compound  space group  method  reflectance (450 nm) [%]  reflectance (550 nm) [%]  reflectance (633 nm) [%]  reflectance (650 nm) [%]
tetragonal TaIr₂Pd  No. 123  DFT-r2SCAN  62  60  56  55
YPt2Ag  P4/mmm  DFT-r2SCAN  59  57  60  61
orthorhombic PdInGa  No. 62  DFT-r2SCAN  64  64  66  67
cubic CaLaIr₄  No. 216  DFT-r2SCAN  64  71  69  69
Zr6InSb2  P-62m  DFT-r2SCAN  47  46  59  61
Ni2In-type MnPtGa  -  DFT-r2SCAN  46  52  51  52
orthorhombic La₂Ni₄Al₅  No. 69  DFT-r2SCAN  50  53  50  49
Tb5Ge3B  P63/mcm  DFT-r2SCAN  41  44  45  45
tetragonal Fe₃Co  No. 129  DFT-r2SCAN  51  52  54  55
tetragonal CaLaRu₂Si₂  No. 99  DFT-r2SCAN  38  49  51  49
W3NiIr4  I4/mmm  DFT-r2SCAN  60  62  62  61
rhombohedral Cu₂Au₄AlSb  No. 166  DFT-r2SCAN  61  70  75  75